Simulation summary

At the GGA-PBEsol level, ruthenium aluminide [Pm$\bar{3}$m] (fixed RuSi cell) (remark: without LO-TO splitting) shows a top optical phonon of 364 cm-1. At the GGA-PBEsol level, calcium cyanamide [R$\bar{3}$m] (pressure: 4 GPa) shows a lattice constant a of 3.567 Å, a lattice constant c of 14.73 Å, a density of 2.460 g/cm³, a mean distance to the nearest neighbour of 1.522 Å, a shortest distance from C to its first shell of neighbours of 1.231 Å and a longest distance from C to its first shell of neighbours of 1.231 Å. In the lab, CaCN2 (F5_1 type, R-3m) at ambient pressure shows a = 3.68, c = 14.88 Å. In the lab, CaCN2 (hexagonal, R-3m) at ambient pressure shows a density of 2.29 g/cm³ (298 K).